Simulation summary

* FeMo$_{17}$NiS$_{39}$Ti$_3$ in P1: r2SCAN shear modulus 29 GPa, Young's modulus 73 GPa
* AlMgP$_2$Rb in P2/c: r2SCAN shear modulus 29 GPa, Young's modulus 71 GPa
* CsZr2OTe2 in P4/mmm: r2SCAN+rVV10 shear modulus 29 GPa, Young's modulus 74 GPa
* Ca15OsO16 in Cmmm: r2SCAN shear modulus 80 GPa, Young's modulus 197 GPa